Computed values

RbK2Cu3AsP in No. 160 by DFT-PBEsol -> harmonic average of the effective mass of holes over crystal directions 0.768 mₑ, shear modulus (VRH average) 14.78 GPa, E_Hill 37.81 GPa, maximum zone-centre vibrational frequency of the computational cell 362.6 cm-1, ΔH_mix relative to RbK2Cu3As2 (R-3m) and RbK2Cu3P2 (R-3m) 0.376 meV/atom, Poisson's ratio ν_H in the Hill approximation 0.279
ScZnGaO4 in Imma by DFT (r2SCAN) -> harmonic average of the effective mass of holes over crystal directions 1.335 mₑ
PbZn3Hg2S5Se in No. 8 by DFT (r2SCAN) (remark: doubtful) -> harmonic average of the effective mass of holes over crystal directions 0.659 mₑ
Li3Zr3Pd2PtGa3 in No. 44 by DFT (r2SCAN) (remark: doubtful) -> harmonic average of the effective mass of holes over crystal directions 0.789 mₑ